[r²SCAN] InGaZnO4 in the amorphous phase, O atom (bonded to 3 In and 1 Zn; 2.62 Å from the defect) at interstitial H (charge -1; as H on metal; nearest metals Zn at 1.7 Å, In at 2.1 Å, Zn at 2.9 Å, Ga at 3.0 Å and In at 3.2 Å) (remark: not checked against measurements; a learned potential made the glass; usually not the lowest form at this charge; includes a lasting rearrangement of the glass; without the cell's charged background, about 0.2 eV higher per unit of positive charge; with the core hole its sign may differ): initial-state contribution to the O 1s binding energy shift from the average over O atoms in the defect-free film = -0.42 eV, initial-state ΔBE(O 1s) vs. the same atom without the defect = -0.02 eV
[PBEsol on HSE06 geometries] diamond cubic Si in Fd-3m, Y on Si's site, charge 0, spin 1/2, about C1 symmetry, nucleus: Y with 6 Si at 2.70 to 3.31 Å, part of the defect, 2.8 Å from the atom with the most spin (remark: sensitive to the k-mesh; the isotropic part lacks core polarization): isotropic HFCC of ⁸⁹Y = -5.38 MHz, A_dip(⁸⁹Y) (A∥ = A_iso + 2A_dip) = -3.80 MHz
[LDA] rutile-structured TiO2 with Ti-site co-substitution of 1 Zn and 2 Ta per 8-f.u. supercell, lowest arrangement found, stress-free, space group Immm, the ideal rutile cell's axes a ≤ b (remark: the same calculation in PBEsol on the r2SCAN+rVV10 structure missed its lab check): optical relative permittivity parallel to a = 6.72, high-frequency dielectric constant along b = 6.72, ε∞ (E ∥ c) = 7.45
[r²SCAN] amorphous In-Ga-Zn-O (In:Ga:Zn = 1:2:1), O atom (neighbours Ga at 1.82 Å (which has 4 O), In at 2.11 Å (5 O), In at 2.14 Å (4 O); 3.98 Å from the defect) at an O vacancy holding one H (charge 0; as H on metal; the missing O was bonded to 1 In, 1 Ga and 1 Zn; nearest metals Ga at 1.8 Å, In at 2.1 Å, Zn at 2.5 Å, Ga at 2.9 Å and Zn at 3.1 Å) (remark: a learned potential made the glass; it may ionize in a larger cell; this form is never the stable one in HSE06): integrated s spin density within the atom's PAW sphere = 0.011 electrons, p-orbital spin population in the atom's PAW sphere = 0.041 electrons